DFT results

(100) Ba₂Cu₂O₃ surface (C2/m, No. 12), 6.5 Å film
functional: GGA-PBEsol
electron affinity: 1.8 eV

TaIrSi (P2₁/m, No. 11), substitutional Ga on the Si site (Ga_Si) (next to 5 Ir and 4 Ta), 1 in 12
functional: r²SCAN+SOC
remark: doubtful: it includes the strain energy of another functional's geometry
energy of substitution: 1.1 eV

MgLa3O (Pm-3m), neutral La vacancy, 40-atom cell, from the pure elements
functional: r²SCAN
remark: doubtful
E_form: 1.7 eV

copper(I) iodide (P-3m1, No. 164), two-dimensional (2D) nanosheet, 3 layers
functional: SCAN
valence band maximum below the vacuum level: 4.9 eV
measured: CuI (F-43m): ionisation energy 6 eV (photoemission threshold)

(001) TaNb₆Mo₂ surface (C2/m, No. 12), 9.2 Å film
functional: HSE
work function: 3.6 eV

RbCrSe₂ (P-3m1, No. 164), substitutional Cl on the Se site (Cl_Se), 1 in 18
functional: GGA-PBEsol
total spin moment per cell: 28 Bohr magnetons
max. atomic spin moment ms: 3.084 Bohr magnetons

TiVO₄ (P-1, No. 2), substitutional S on the O site (S_O) (site 3 of 4), 1 in 24
functional: HSE
remark: doubtful
calculated max. energy gap near EF: 2.427 eV

(001) Ti₄CrN₅ surface (I4/mmm, No. 139), 10.4 Å film
functional: HSE
remark: not the ground state
magnetic moment: 0.3 μ_B/atom

Ag4Cu (C2/m), (100) surface, 9.4 Å film
functional: BEEF-vdW
remark: doubtful: it includes the strain energy of another functional's geometry
surface energy σ: 0.9 J/m²

(100) Al₅P₃As₂ surface (C2, No. 5), 17.6 Å film
functional: HSE
valence band maximum below the vacuum level: 5.5 eV

Ag₂TeI₆ (R-3, No. 148)
functional: PBEsol+D3
average volume per atom: 33 Å3/atom

In2SeS (P63mc), Al substituting for In (site 1 of 4), 1 in 24
functional: HSE06+D3(BJ)
calculated max. energy gap near EF: 1.484 eV
calculated electronic gap between occupied and empty levels: 1.484 eV

SrO3 (Aea2)
functional: MS1
conduction-band effective mass: 1.41 m_e

L10 AuCu (P4/mmm), Mo substituting for Cu, 1 in 16
functional: vdW-DF2
remark: doubtful: it includes the strain energy of another functional's geometry
energy of substitution: 1.5 eV

Ta₆AuSb (P-4m2, No. 115)
functional: r²SCAN
average volume per atom: 18 Å3/atom

KLi2F3 (I4/mmm), (100) surface, 9.4 Å film
functional: PET-MAD-S 1.6 (machine-learned potential)
surface energy σ: 0.5 J/m²

Au6Cu3Ga2 (P-1), (100) surface, 13.7 Å film
functional: MACE-MPA-0 (machine-learned potential)
remark: doubtful: the cells may differ in a second way, such as a distortion that only some of them made, so their differences needn't come from the stated change
surface energy σ: 0.7 J/m²

Cd₆Se₅Te (Pmm2, No. 25)
functional: GW (G0W0@r²SCAN)
calculated max. energy gap near EF: 1.198 eV
calculated electronic gap between occupied and empty levels: 1.198 eV

NiIn3 (P42/mnm), Cd substituting for In (6-fold site), 1 in 24
functional: r²SCAN
energy of substitution: -0.1 eV

Cu₂SnBr₆, neutral Cu-on-Sn antisite defect (Cu_Sn) in a sheet, 36-atom cell, from the pure elements
functional: GAM
remark: doubtful: it includes the strain energy of another functional's geometry
E_form: 2.7 eV

Au2In (Cmc21), Cd substituting for In, 1 in 12
functional: r²SCAN+SOC
remark: doubtful: it includes the strain energy of another functional's geometry
energy of substitution: 0.1 eV

(010) AgCd₂GaSe₄ surface (Cm, No. 8), 4.2 Å film
functional: PBEsol+D3(BJ)
calculated band-gap energy: 2.0 eV
measured: bulk AgCd2GaSe4 (phase not stated): band gap 1.74 eV (77 K, approximate value)

Co₃Cu₂ (R-3m, No. 166)
functional: GGA-PBEsol
bulk modulus K: 205 GPa

Zr₃Ti₂TaN₆ (C2/m, No. 12)
functional: r²SCAN+SOC
remark: doubtful: it includes the strain energy of another functional's geometry
enthalpy of formation: -1.8 eV/atom

VSnO2 (R-3m), (11-20) surface, 7.6 Å film
functional: HSE
remark: doubtful
work function: 3.8 eV

BiB2O4F (P32), Zn substituting for B (next to 1 F and 3 O), 1 in 6
functional: r²SCAN+D3(BJ)
energy of substitution: 5.1 eV

WTe2 (P-6m2), sheet, 1 layer
functional: TASK
electron affinity: 3.3 eV

Ca₂Ga₂Al₅ (P4/mmm, No. 123), neutral vacancy on the Al sublattice (V_Al) (12-fold site), 36-atom cell
functional: rev-vdW-DF2
density of states N(E) averaged over approximately EF ± 0.4 eV: 0.353 states/eV per atom

(11-20) CsCrVCl₆ surface (P312, No. 149), 6.2 Å film
functional: r²SCAN
mean nearest-neighbor separation: 2.409 Å
geometric slab thickness excluding atomic radii: 6.333 Å
minimum atomic pair distance r_min: 2.226 Å

A15 trichromium silicide, substitutional Na on the Si site (Na_Si), 1 in 8
functional: r²SCAN
a-axis lattice constant: 4.501 Å
doped-site bond distance d_avg, averaged over the 12 nearest neighbours: 2.581 Å
change in average atomic volume: 1.456 %

YCu6Ga6 (C2/m)
functional: r²SCAN+SOC
density of states N(E) averaged over approximately EF ± 0.4 eV: 0.239 states/eV per atom

Ru₂CoPtAl₄ (Cmmm, No. 65), neutral Ru-on-Pt antisite defect (Ru_Pt), 32-atom cell
functional: r²SCAN+rVV10
density of states N(E) averaged over approximately EF ± 0.4 eV: 0.442 states/eV per atom
degree of spin polarisation around EF: -6.13 %
total spin moment per cell: 1.662 Bohr magnetons
max. atomic spin moment ms: 0.978 Bohr magnetons